First-principles data

Crystal & Method & Remark & Gibbs adsorption energy within the harmonic approximation at 200 °C and 10 Pa [eV] & Gibbs adsorption energy within the harmonic approximation at 300 °C and 10 Pa [eV] & Gibbs adsorption energy within the harmonic approximation at 400 °C and 10 Pa [eV] \\
\hline
CH$_3$NC(CH$_3$)NCH$_2$ on the Al-terminated (10$\bar{1}$1) surface of Ni$_2$Al$_3$ & optB88-vdW//rev-vdW-DF2 & the same calculation in rev-vdW-DF2 missed its lab check on binding energies & -2.62 & -2.31 & -2.01 \\
Al(CH$_3$CH(CH$_2$)CH$_3$)F$_2$ on an Al-terminated D0₂₃-ZrAl$_3$(110) slab & r2SCAN+rVV10//rev-vdW-DF2 & the same calculation in rev-vdW-DF2 missed its lab check on binding energies & -1.02 & -0.74 & -0.46 \\